Simulation summary

Task: estimate the DFT (r2SCAN) result for wurtzite Al0.67Sc0.33N with Zn on 6.25% of the cation sites and compensating vacancies on 2.08% of the N sites (stress-free, one quasi-random Al29Sc16Zn3N47 cell) (remark: the same calculation in r2SCAN+rVV10 missed its lab check).
Answer: high-frequency dielectric constant perpendicular to the c axis 5.11 and ε∞ parallel to c 5.38

Task: estimate the RPBE//r2SCAN+rVV10 result for the ligand transfer Cl* + Hacac → acac* + HCl, which hands acac to a top Cu atom (originally bonded to 3 Cl) on (110) CuCl surface (1.60 nm² cell) (remark: not checked against measurements; the whole slab distorted, so it may not be the real surface).
Answer: reactant adsorption energy before reaction (negative means binding) 0.34 eV, reaction energy with products still adsorbed, relative to the separated reactants 1.63 eV and ΔEr between separated reactants and separated products, surface in its lowest-lying structure found 1.52 eV

Q: What does optB88-vdW//rev-vdW-DF2 give for adsorbed CHCCCH on Mo(110) (remark: the same calculation in rev-vdW-DF2 missed its lab check)?
A: The ΔE_ads (negative for stable adsorption) is -5.48 eV and the reaction energy of formation from gaseous CH4 and gaseous H2 is 3.23 eV.

Task: estimate the RPBE on r2SCAN+rVV10 geometries result for Pd/1H-MoSe2 free-standing monolayer with a four-Se vacancy cluster made of two adjacent empty columns (one Pd atom) (remark: the same calculation in r2SCAN+rVV10 missed its lab check).
Answer: Eb at the lowest-energy site, relative to the free atom (positive = bound) 2.71 eV, transition-state energy for penetration relative to the free atom -2.38 eV, ΔE_min (ref. adatom on pristine sheet) -1.32 eV and ΔETS for passing through the sheet (ref. adatom on pristine sheet) -0.99 eV